First-principles data

1. ZrTiFe₂H₂ (C2/m, monoclinic): DFT-PBEsol longitudinal speed of sound in a polycrystal 6.319 km/s, transverse speed of sound in a polycrystal 3.183 km/s, elastic Debye temperature 492.7 K
2. WCo₃ (I4/mmm, tetragonal): DFT-r2SCAN magnetic moment 0.40 μB/atom
3. TaNb₂WCo₈ (P3m1, trigonal), substitutional zirconium on the niobium site (Zr_Nb) (next to 12 Co, 1 Nb and 3 W), 1 out of 6: DFT-PBEsol density of states within about 0.4 eV of the Fermi level 1.475 states/eV per atom
4. anorpiment (As2S3) (P-1), Zn substituting for As (site 1 of 4), 1 in 16: r²SCAN+D3(BJ) substitution energy 0.42 eV
5. AgAlSiTeSe₃ (P1, triclinic): DFT-PBEsol volume 25.3 Å³/atom
6. Fe₇Co (100) (I4/mmm, tetragonal), 9.9 Å thick: DFT-r2SCAN (remark: doubtful) spin polarisation near the Fermi level -55.96 %
7. Mn₂Co (I4₁/amd, tetragonal): DFT-PBEsol (remark: not the ground state; doubtful) bulk modulus 198 GPa
8. Ir₂Co₅ (112̄0) (R3̄m, rhombohedral), 6.5 Å thick: DFT-r2SCAN density of states within about 0.2 eV of the Fermi level 0.973 states/eV per atom, spin polarisation near the Fermi level -47.07 %, largest spin moment on one atom 2.089 μB